Task: estimate the DFT-r2SCAN result for P on Si's site next to a vacancy of Si in HfSiO4 (space group I41/amd) (charge -3) (remark: such values missed their lab check; the frozen core may make Si's shifts 10 to 20% too large).
Answer: Si 2p XPS binding energy shift from the pristine host (initial-state approximation, one atom 1.1 Å away from the defect center) -0.49 eV

Task: estimate the HSE06 on r2SCAN geometries result for an O atom (bonded to 3 Ga; 2.76 Å from the defect) at an O vacancy holding one H (charge -1; as H on metal; the missing O was bonded to 1 In, 1 Ga and 1 Zn; nearest metals Ga at 1.7 Å, In at 2.0 Å, Zn at 2.2 Å, Ga at 3.2 Å and Ga at 3.7 Å) in amorphous In-Ga-Zn oxide (In:Ga:Zn = 1:4:1) (remark: such values missed their lab check; a learned potential made the glass; metals trap two of the electrons, and in HSE06 such forms are almost never as stable as charge +1).
Answer: ¹⁷O quadrupolar coupling constant C_Q 6.27 MHz

Q: What does DFT (LDA) give for wurtzite Zn₀.₆₇Mg₀.₃₃O doped with Sc (4.17% of cation sites), charge-compensated by cation vacancies (2.08% of cation sites) (zero external stress, single Zn₂₉Mg₁₆Sc₂O₄₈ SQS cell, concerted ferroelectric switching via layered hexagonal geometry) (remark: not checked against measurements)?
A: The polarisation switching barrier is 28.8 meV per formula unit and the reaction energy of polarization switching, E_final − E_initial, without dopant rearrangement is 0.4 meV per formula unit.

Task: estimate the optB88-vdW//rev-vdW-DF2 result for H loss from SiH₄* to give SiH₃* and H* on the Si-terminated (101̄2) facet of NbSi₂ already carrying 16.9 Nb adatoms per nm² (in-plane cell area 1.53 nm²) (remark: the same calculation in rev-vdW-DF2 missed its lab check on clean surfaces' barriers; the surface itself rearranges; counts from the reactant's rearranged layer; the layer is metastable; the clean surface's value is doubtful).
Answer: transition-state destabilisation relative to the clean surface, both energies referenced to the gas (positive = less stable) -1.55 eV

Task: estimate the PBEsol ΔSCF on r2SCAN+rVV10 geometries result for a Cl atom (bonded to 4 Cu of the surface) of reacted SiCl4 (split into Cl3Si (on Cu) and Cl (on Cu)) on Cu(100) (clean surface) (adsorbate coverage of 0.99 per nm²) (remark: its lab check passed, but had no case like this; other products may be lower).
Answer: Cl 2p3/2 binding energy (referenced to the Fermi level, calibrated to one measured line) 198.74 eV

Q: What does HSEsol give for a defect pair of a Zr-on-Al substitution and a Mg-on-Al substitution in wurtzite AlN (space group No. 186) (lowest-energy configuration for each charge state) (remark: not checked against measurements)?
A: The V_rel (q = -1, EF = VBM) is 13.5 Å3, the Ω_rel for q = -1 with EF at the conduction-band minimum is 6.7 Å3, the strain derivative of the defect formation energy, dE_f/dε, for biaxial tension in the (001) plane, q = -1, EF at the VBM is -508 meV/%, the strain derivative of the defect formation energy for uniaxial stress along [100] (tensile strain positive), charge state -1, EF at the VBM, minimum over defect orientations is -184 meV/% and the max. dE_f/dε over orientations (uniaxial stress ∥ [100], tensile ε > 0, q = -1, EF = E_VBM) is -168 meV/%.

Q: What does HSE06 ΔSCF on r2SCAN+rVV10 geometries give for an O atom (bonded to W; one of 2 alike) of intact adsorbed WO2Cl2 on α-cristobalite SiO2(101) with 4.9 single silanols per nm² (coverage 0.61 per nm²) (remark: not checked against measurements)?
A: The O 1s binding energy shift relative to O bonded to W in gas-phase WO₂Cl₂ is -0.81 eV.

Task: estimate the DFT-r2SCAN result for InSb (F-43m) with Mg replacing 1.56% of the In atoms (2.3×10²⁰ cm⁻³) (non-SOC calculation, ordered array of charge-neutral dopants, undoped r2SCAN+rVV10 cell parameters) (remark: not checked against measurements).
Answer: change in VBM energy due to doping, with the host atom cores as reference 0.017 eV, Bloch character retained by the valence band edge 99 %, projection of the VBM state onto Mg 0.1 %, ΔEC on doping (host-core aligned) 0.046 eV, unfolded spectral weight of the conduction band minimum 98 % and Mg contribution to the conduction band minimum 0.1 %

Task: estimate the DD-r2SCAN result for interstitial Ga in zinc-blende GaP (spin-polarized, total moment 0 μB at charge state +3 and 1 μB at charge state +2).
Answer: mass-weighted atomic displacement between the relaxed +3 and +2 charge states 1.02 amu^½ Å and largest atomic displacement between the +3 and +2 charge states 0.05 Å

Task: estimate the optB88-vdW//rev-vdW-DF2 result for the reaction Ir(acac)(CO)2* → Ir(acac)(CO)* + CO* on Ir(100) (acac: acetylacetonate) (remark: the same calculation in rev-vdW-DF2 missed its lab check; the barrier may be too low, as DFT didn't follow the whole path; it probably has a faster way to split; the top lies below the separated reactants or products).
Answer: Ea from the adsorbed reactant -0.04 eV and TS energy vs. gas-phase reactant -3.41 eV

Task: estimate the DD-PBE0 result for O interstitial in 2:1:3 (In:Ga:Zn) amorphous In-Ga-Zn oxide (at a site where it rests at charge 0 as a peroxide ion, with O bonded to Zn at 2.01 Å, Ga at 2.13 Å, Zn at 2.39 Å, and O bonded to Zn at 1.98 Å, Zn at 2.09 Å, In at 2.50 Å, Fermi level at the conduction band minimum, against ½O2) (remark: a learned potential made the glass; not checked against measurements, and a related check on crystals missed; one site in one model).
Answer: E_f (q = 0) 0.59 eV

Task: estimate the DFT-HSE06 result for an Ir-on-Ga substitution in monoclinic Ga₂O₃ (charge +1, spin 1/2, on the Ga site with 6 O at a mean 2.00 Å, about Cs symmetry, nucleus: Ga with 6 O at 1.91 to 2.14 Å, 3.13 Å from the atom with the most spin, mean of 2 alike) (remark: the isotropic part lacks core polarization).
Answer: gallium-69 contact hyperfine constant 21.6 MHz and ⁶⁹Ga anisotropic hyperfine parameter b (A∥ = a + 2b) 1.23 MHz

Q: What does r2SCAN ΔSCF on r2SCAN+rVV10 geometries give for an N atom (in C5H14NSi; bonded to 2 C and Si, and to Ti of the surface) of reacted SiMe3(NMe2) (split into C5H14NSi (on Ti) and H (on Ti)) on bare Ti(0001) (coverage 0.84 per nm²) (remark: its lab check passed, but had no case like this; other products may be lower)?
A: The N 1s binding energy (referenced to the Fermi level, calibrated to one measured line) is 399.43 eV.

Q: What does HSE06//r2SCAN+rVV10 give for one adsorbed Pt atom on the bare (110) surface of InAs (remark: the same calculation in r2SCAN+rVV10 missed its lab check on barriers; the adatom is metastable, as it's lower once it enters or rearranges the surface; it may sink or react before it hops)?
A: The activation energy for surface diffusion by hopping, second-lowest-barrier direction is 1.047 eV.

Task: estimate the DD-r2SCAN result for an oxygen divacancy in monoclinic HfO₂ (space group No. 14) (O sites: CN = 4 to Hf, d_avg = 2.20 Å, and CN = 4 to Hf, d_avg = 2.20 Å, M = 1 μB (q = -1), 0 μB (q = -2)) (remark: the spin is unsure; a lower electronic state was found).
Answer: (-/2-) double acceptor level above the valence band 5.87 eV and (-/2-) double acceptor level below the conduction band 0.71 eV

Task: estimate the DFT-r2SCAN result for Ni substituting for Cu at the Σ5 (310)[001] symmetric tilt grain boundary in θ-CuAl2 (most stable site, one solute atom per 0.91 nm²).
Answer: d_min(Ni-Al) at the Ni solute 2.32 Å, d_min(Ni-Cu) at the Ni solute 2.37 Å, Ni solute charge from Bader analysis -3.01 e and Voronoi volume of the Ni solute 11.5 Å3